We ran GGA-PBE on RhCoCuNi (No. 25) (50% unlike-species pairs, Pmm2 ordering) and found that its unit-cell edge length a is 2.607 angstrom, its unit-cell parameter b is 4.202 angstrom, its lattice parameter c is 4.457 angstrom, its ρ is 9.661 g/cm³ and its mean NN distance is 2.531 angstrom.
When ZrTaVSi6 (No. 3) is calculated with r²SCAN, the unit-cell edge length a is 4.749 angstrom, the unit-cell parameter b is 6.580 angstrom, the lattice parameter c is 4.796 angstrom, the ρ is 6.246 g/cm³, the mean NN distance is 2.540 angstrom and the conventional-cell β is 119.3 degrees.
When Ag2PbSnTe4 (No. 82) (under biaxial strain of +1.6% in the (001) plane) is calculated with GGA-PBEsol, the unit-cell edge length a is 6.617 angstrom, the lattice parameter c is 13.10 angstrom, the ρ is 6.089 g/cm³, the mean NN distance is 2.805 angstrom, the min. Te–1NN distance is 2.747 angstrom and the first-shell Te bond distance (max.) is 3.111 angstrom.
When GaAlSb2 (Pmc21) is calculated with r²SCAN, the unit-cell edge length a is 4.342 angstrom, the unit-cell parameter b is 7.516 angstrom, the lattice parameter c is 7.161 angstrom, the ρ is 4.836 g/cm³ and the mean NN distance is 2.660 angstrom.
When zinc-blende tantalum carbide is calculated with GGA-PBEsol, the unit-cell edge length a is 4.795 angstrom, the ρ is 11.63 g/cm³ and the mean NN distance is 2.076 angstrom. Experimentally, TaC (Fm-3m) has a density of 14.48 g/cm³ (theoretical (fully dense)).
When MoReS4 (No. 187) is calculated with rev-vdW-DF2, the unit-cell edge length a is 3.168 angstrom, the lattice parameter c is 12.16 angstrom, the ρ is 6.444 g/cm³ and the mean NN distance is 2.408 angstrom.
When lanthanum indate (No. 167) (+1% [0001] uniaxial strain) is calculated with GGA-PBEsol, the unit-cell edge length a is 5.869 angstrom, the lattice parameter c is 14.08 angstrom, the ρ is 7.157 g/cm³, the mean NN distance is 2.185 angstrom, the min. O–1NN distance is 2.152 angstrom and the first-shell O bond distance (max.) is 2.316 angstrom.
When GeSi2O6 (C222) (+2.4% biaxial strain in the (100) plane) is calculated with r²SCAN, the unit-cell edge length a is 4.998 angstrom, the unit-cell parameter b is 9.232 angstrom, the lattice parameter c is 5.785 angstrom, the ρ is 2.797 g/cm³, the mean NN distance is 1.629 angstrom and the min. O–1NN distance is 1.611 angstrom.